Computed values

NbAl3 (space group I4/mmm) (D022 structure, in biaxial tension in (110), equal strains in the plane, free along its normal) was studied in r2SCAN (remark: past the first instability in r2SCAN), where its lowest phonon frequency (over a small supercell's wavevectors without the translations, negative if imaginary, at 14% biaxial strain) equals -0.82 THz. O-site N paired with an O vacancy defect in tetragonal GeO2 (charge 0, spin 1/2, about C2v symmetry, nucleus: O with 3 Ge at 1.88 to 1.92 Å, 3.52 Å from the atom with the most spin, mean of 2 alike) was studied in HSE06 (remark: this charge is never the stable one), where its net p spin on the atom (in its PAW sphere) equals 0.012 electrons. the gas-phase abstraction WH2Cp2 + O → WHCp2 + OH was studied in r²SCAN-D4//ωB97X-D3(BJ) (remark: the same calculation in ωB97M-V missed its lab check on activation energies; the saddle lies below the separated products; strong spin-orbit coupling is left out), where its activation enthalpy at 298 K (from separated reactants, triplet path) equals -210.6 kJ/mol. The reaction Al-N + H2S → Al-SH + H-N of one molecule with one Al-N bond in amorphous AlN (at one 1.81 Å bond picked for a low transition state and for a low product, with the attacked Al bonded to 4 N, and the leaving N to 4 Al at angles of 86°, 109° and 126° to the bond) was studied in PBE0-D3(BJ) on r²SCAN+rVV10 geometries (remark: a learned potential made the glass), where its calculated gap of the cell at Γ (before the molecule comes) equals 4.21 eV and its calculated gap of the cell at Γ (with the molecule beside it, before it reacts) equals 4.33 eV. The band of the Si-O stretch of OH bonded to Si (mixed with the motion of the slab's own bonds; the lower in wavenumber of 2 such; one mode per cell) at the reacting site after the step O-Ru(C5H5)* + H2O → O-Ru(OH)* + CpH (earlier: RuCp2 binds at O-H and loses Cp as CpH) on α-cristobalite SiO2(101) with 4.9 single silanols per nm² (1.6 nm² cell) was studied in r²SCAN+rVV10 (remark: the product may have lower forms), where its mean length of the stretching bonds equals 1.627 Å, its Cartesian force constant between the bond's two atoms (along the bond) equals 26.9 eV/Å² and its share of the named motion in the band equals 62 %. thermal ALD of Co on Co(0001) from Co(iPr-amd)2, then (CH3)3CNH2 (doses: 10 Pa for 2 s then 100 Pa for 10 s, with 5 s purges, iPr-amd: N,N'-diisopropylacetamidinate) was studied in a mean-field microkinetic model on RPBE//rev-vdW-DF2 (worse than guessing on published processes) (remark: this model missed its lab check; the precursor already loosens a ligand as it lands; the model has no sink for the precursor's carbon, so any that stays limits growth; the precursor may be bound too weakly, as this method favours another spin; saturation is unsure, as dense layers rebuild the surface; no growth of Co; that may be false, as this functional puts deposition too far uphill), where its net Co growth per cycle (100 °C) equals 0.00 atoms/nm², its net Co growth per cycle (200 °C) equals 0.00 atoms/nm², its net Co growth per cycle (300 °C) equals 0.00 atoms/nm² and its net Co growth per cycle (400 °C) equals 0.00 atoms/nm². Within transition-state theory with Eckart tunneling on CCSD(T)//ωB97X-D3(BJ), AlH(CH3)2(g) + (CH3)3CNH2(g) → AlH((CH3)3CNH)(CH3)(g) + CH4(g) (remark: the same calculation in ωB97M-V missed its lab check on rates) is found to have a log10 of the rate constant in cm³ molecule⁻¹ s⁻¹ (100 °C, high-pressure limit) of -17.4, a log10 of the rate constant in cm³ molecule⁻¹ s⁻¹ (200 °C, high-pressure limit) of -17.1, a log10 of the rate constant in cm³ molecule⁻¹ s⁻¹ (300 °C, high-pressure limit) of -16.8 and a log10 of the rate constant in cm³ molecule⁻¹ s⁻¹ (400 °C, high-pressure limit) of -16.5. In-site W in InGaZnO4 (space group P2/m) (Ga and Zn ordered in rows, charge +2, spin 1/2, on the In site with 6 O at a mean 2.19 Å, about Ci symmetry, nucleus: W with 6 O at 1.92 to 2.04 Å, part of the defect and with the most spin) was studied in DD-PBE0 on HSE06 geometries (remark: transition-metal guests' couplings missed their lab check; sensitive to the k-mesh; much of the isotropic part may be the PAW potential's error; the PAW potential made test molecules' isotropic parts too large; the orbital term is left out, and may be large; the isotropic part lacks core polarization), where its isotropic ¹⁸³W hyperfine coupling a equals -123 MHz.